Computed values

compound; system; method; remark; activation barrier (from the molecule's lowest state beside the bond) [eV]
glassy HfO2; reaction Hf-O + NH3 → Hf-NH2 + H-O of one molecule with one Hf-O bond, a single bond of length 3.55 Å selected for low TS energy, target Hf bound to 6 O, departing O bound to 3 Hf at 85°, 95° and 126° from the bond; r2SCAN on r2SCAN+rVV10 geometries; "barely checked against measurements; a learned potential made the glass; other bonds change too; probably about 0.2 eV too low, to judge by coupled cluster on molecules; the search is unsure in glasses with a metal; the attacked bond doesn't fully break"; 0.35